First-principles data

We ran DFT (LDA) on Co3Ni3Cu (0001) (P6_3/m) (10.0-Å-thick slab) and found that its magnetic moment per atom is 1.0 μB/atom.

We ran r²SCAN+rVV10 on TiTaO4 (010) (P2_1/c) (9.4-Å-thick slab) and found that its magnetic moment per atom is 0.2 μB/atom.

When a sheet of Hf2VS4Se2 (C2/m) (1 layer) is calculated with HSEsol, the magnetic moment per atom is 0.1 μB/atom.

We ran DFT (PBEsol) on Co3CuAl4 (110) (P2/m) (4.6-Å-thick slab) and found that its magnetic moment per atom is 0.1 μB/atom.

We ran HISS on FeCoSi (10-10) (P-62m) (5.1-Å-thick slab) and found that its magnetic moment per atom is 1.4 μB/atom.

When Fe13SnGe2 (P4/mmm) is calculated with DFT (PBEsol), the magnetic moment per atom is 1.7 μB/atom.

We ran DFT (r2SCAN) on Co2Pt3Ni (0001) (P-3m1) (6.4-Å-thick slab) and found that its magnetic moment per atom is 1.0 μB/atom.

We ran hybrid DFT (HSE06) on Cs2Rb2RhO4 (Cm) and found that its magnetic moment per atom is 0.3 μB/atom.

When the (10-10) surface of NiRhF6 (R-3) (4.3 Å film) is calculated with DFT (r2SCAN), the magnetic moment per atom is 0.4 μB/atom.

We ran HSE12s on Pd2NiAu (11-20) (R-3m) (5.5-Å-thick slab) and found that its magnetic moment per atom is 0.5 μB/atom.

We ran hybrid DFT (HSE06) on the (10-11) facet of karelianite (V2O3) (7.9-Å-thick slab) (remark: doubtful: the cells may be in different spin or electronic states, so their differences needn't come from the stated change) and found that its magnetic moment per atom is 0.6 μB/atom.

When CoPdAu2Ni3 (Imm2) is calculated with HISS, the magnetic moment per atom is 0.8 μB/atom.

We ran r²SCAN-L on Sm2O3 (P-3m1) and found that its magnetic moment per atom is 2.0 μB/atom.

We ran DFT (PBEsol) on CeAgSi2 (100) (Cmcm) (8.3-Å-thick slab) and found that its magnetic moment per atom is 0.2 μB/atom.

We ran DFT (PBEsol) on the (11-20) surface of RbGeVCl6 (P312) (9.8 Å film) and found that its magnetic moment per atom is 0.2 μB/atom.

We ran hybrid DFT (HSE06) on Pb2FeTaO6 (I4/m) (remark: not the ground state) and found that its magnetic moment per atom is 0.5 μB/atom.